The reaction [C4H10O3P]H* + HfI4 → [C4H10O3P]HfI3* + HI at a full inhibitor layer of butylphosphonic acid (bound by BuPO3H2 + OH* → PC4H10O3* + H2O; 3.3 per nm²) on a-HfO2 with a surface OH coverage of 6.7 per nm² (1.19 nm² surface unit cell, gas-phase pressure of 10 Pa) was studied in transition-state theory on HSE06-D3(BJ)//r2SCAN+rVV10 (remark: not checked against measurements; from a constrained structure, not a true saddle; one patch of a glass that a learned potential made; the top may be a constrained point on the way into the layer; with estimated vibrations), where its log k_b (base 10, backward reaction, s⁻¹) at 250 °C equals 5.4.